DFT results

Crystal	Symmetry	Case	lab value	Method	Electron affinity (EA) [eV]
low cristobalite (SiO2)	-	(001) surface, 8.8 Å thick layer	SiO2 (phase not stated): electron affinity 0.9 eV	vdW-DF-cx	4.7
ordered AlP0.5As0.5	R3m, #160	(11-20) surface, 9.9 Å thick layer	-	DFT-LDA	4.8
HgTe	F-43m, #216	(110) surface, 14.1 Å thick layer	HgTe (F-43m): electron affinity 5.5 eV	DFT (PBE)	4.7
SiGe2N4	P21/m	(010) surface, 7.6 Å film	-	DFT (PBEsol)	5.0
zinc-blende InSb	F-43m	(110) surface, 7.0 Å film	electron affinity 4.59 eV (single crystal, (110) face, photoelectric threshold minus gap)	DFT-LDA	4.4
NaCrSSe	R3m	(11-20) surface, 7.4 Å film	-	DFT (PBE)	4.0
β-Sn3N4	-	(0001) surface, 6.9 Å thick layer	-	rev-vdW-DF2	5.7
GaCuSSe	P3m1, #156	(11-20) surface, 3.9 Å thick layer	-	DFT (PBE)	3.7